Calculated properties

DFT-HSE06 gives Li12Mo6O23Se (P1, triclinic) a magnetic moment of 0.00 μB per atom.
DFT-r2SCAN predicts that Ba8Bi3AsSe2 (P2_1/m, monoclinic) has a magnetic moment of 0.00 μB per atom.
DFT-r2SCAN predicts that Ta2Co2AlSb (I-42d, tetragonal) has a magnetic moment of 0.00 μB per atom.
DFT-r2SCAN predicts that CuAu4Be (P4/mmm) has a magnetic moment of 0.00 μB per atom.
DFT-r2SCAN predicts that Si8BC6N (P2_1/m, monoclinic) has a magnetic moment of 0.00 μB per atom.
DFT-r2SCAN predicts that ScRe4Ge2 (P4_2/mnm, tetragonal) has a magnetic moment of 0.00 μB per atom.
r²SCAN+rVV10 gives Na2Zn7Sn2As8 (Pm, monoclinic) a magnetic moment of 0.00 μB per atom.
r²SCAN+rVV10 gives Tl3In(SO4)4F4 (P-1) a magnetic moment of 0.00 μB per atom.